crystal	space group	system	functional	remark	result
monoclinic W$_{2}$Cr$_{3}$	C2/m	-	r²SCAN	-	density of states within about 0.4 eV of the Fermi level 0.644 states/eV per atom
AlMn$_{2}$B$_{2}$ MAB phase	-	W-on-Mn substitution (WMn), 1 in 10	MS-B86bl	-	density of states within about 0.4 eV of the Fermi level 0.398 states/eV per atom; spin polarisation near the Fermi level 9.16 %; net spin moment of the cell 2.605 μB; largest spin moment on one atom 0.736 μB
monoclinic In$_{2}$Au$_{4}$Ba$_{3}$	C2/m	-	GGA-PBEsol	-	density of states within about 0.4 eV of the Fermi level 0.629 states/eV per atom
MnAl5	P21/m	-	r²SCAN	-	density of states within about 0.4 eV of the Fermi level 0.496 states/eV per atom
tetragonal AuIrHf$_{4}$	P4/mmm	In-on-Au substitution (InAu), 11.1% In	rMS-RPBEl	-	density of states within about 0.4 eV of the Fermi level 0.570 states/eV per atom
TaMo3Se6Te2	P-6m2	Bi substituting for Mo (site 1 of 2), 1 in 12	r2SCAN-L	doubtful: the cells may differ in a second way, such as a distortion that only some of them made, so their differences needn't come from the stated change	density of states within about 0.4 eV of the Fermi level 0.371 states/eV per atom
NaFeH3	P63/mmc	Cr substituting for Fe, 1 in 6	HSE	-	density of states within about 0.4 eV of the Fermi level 0.090 states/eV per atom; spin polarisation near the Fermi level 92.41 %; net spin moment of the cell 12 μB; largest spin moment on one atom 3.365 μB
TiS	P-6m2	W substituting for Ti, 1 in 18	r²SCAN	-	density of states within about 0.4 eV of the Fermi level 0.344 states/eV per atom
cubic Cr$_{16}$Mo$_{3}$VNb$_{4}$	P$\bar{4}$3m	-	MS-PBEl	-	density of states within about 0.4 eV of the Fermi level 1.166 states/eV per atom
tetragonal Al$_{4}$Ga$_{3}$ZnCa$_{2}$	P$\bar{4}$m2	neutral Ga self-interstitial (Ga$_{\mathrm{i}}$), 30-atom cell	HSE	-	density of states within about 0.4 eV of the Fermi level 0.227 states/eV per atom
tetragonal Ni$_{14}$MnTa	P4/mmm	neutral N interstitial defect (N$_{\mathrm{i}}$), 32-atom cell	HLE17	-	density of states within about 0.4 eV of the Fermi level 1.028 states/eV per atom; spin polarisation near the Fermi level -53.16 %; net spin moment of the cell 16.44 μB; largest spin moment on one atom 3.951 μB
trigonal SnNbS$_{3}$Se	P3m1	P-on-S substitution (PS) (site 6 of 6), 1 in 18	r2SCAN-L	-	density of states within about 0.4 eV of the Fermi level 0.344 states/eV per atom